Calculated properties

LDA predicts that a (11-20) slab of Ge2SiC (P3m1, #156) (5.3 Å thick film) (remark: doubtful) has a work function of 4.8 eV.
HSE06+D3(BJ)-ATM predicts that a sheet of W3Te2Se4 (remark: doubtful: it includes the strain energy of another functional's geometry) has a mixing energy relative to isostructural WTe2 and WSe2 sheets of 8.863 meV/atom.
PET-OMat-S (machine-learned potential) gives Ru2NiCu (R-3m, #166) a bulk modulus B_0 of 218 GPa.
LDA predicts that an Ir-for-Cu substitution (next to 8 Cu and 4 Ni) in CoNiCu2 (P4mm, #99) (1-in-18 doping, with -3.6% equibiaxial strain parallel to (001)) has a lattice constant a of 2.359 angstrom, a unit-cell parameter c of 7.358 angstrom, a mean dopant-site bond length (CN = 12) of 2.485 angstrom and a lattice volume change on a per-atom basis of 0.819 %.
PBEsol gives a (11-20) slab of ordered Cd0.5Hg0.5S0.5Te0.5 (R3m, #160) (6.5 Å thick film) an electron affinity of 4.4 eV.
r2SCAN predicts that an Ag-for-Au substitution in AuLi3 (Fm-3m, #225) (1 in every 8 substituted) has a density of states within about 0.4 eV of the Fermi energy of 0.315 states/eV per atom.
PBEsol0 predicts that a (11-20) slab of NaCrSe2 (R-3m, #166) (7.4 Å thick film) has a calculated E_gap of 1.7 eV.
PBEsol predicts that a neutral Si-on-Ge antisite defect in ordered ZnGe0.5Si0.5N2 (Pc, #7) (32-atom simulation cell) has a calculated maximum gap around the Fermi energy of 2.782 eV and a calculated energy gap between occupied and unoccupied states of 2.782 eV.
r2SCAN gives a (001) slab of MgSiO3 (C2/m, #12) (22.2 Å thick film) a specific surface energy of 1.7 J/m2.
PBE predicts that a (010) film of TiIrSi2 (about 9 Å thick (on the ordered crystal's own axes), with Ge for the outermost Si) has a work function of 4.4 eV.
PBEsol predicts that a nanosheet of MnBiSbTe4 has a lattice constant a of 4.216 angstrom and a thickness t measured between outermost atomic centres of 10.64 angstrom.
r2SCAN predicts that a (11-20) slab of ordered CaSe0.5Te0.5 (R3m, #160) (9.5 Å thick film) has an average nearest-neighbor distance ⟨d_NN⟩ of 2.840 angstrom, a geometric slab thickness excluding atomic radii of 7.871 angstrom and a shortest interatomic contact of 2.738 angstrom.
Tersoff (force field) gives a (10-10) slab of ZnO (8.4 Å thick film) a specific surface energy of 0.6 J/m2.
rev-vdW-DF2 predicts that a sheet of Ta2PdS6 (C2/m) (2 layers) has a work function of 5.6 eV.
PET-OMat-S (machine-learned potential) gives LaIn6 (P4/nbm, #125) an E_form of -0.2 eV atom⁻¹.
PBE gives the (11-20) surface of CdGeN2 (P3m1) (9.8 Å film) (remark: doubtful: it includes the strain energy of another functional's geometry) a specific surface energy of 0.4 J/m2.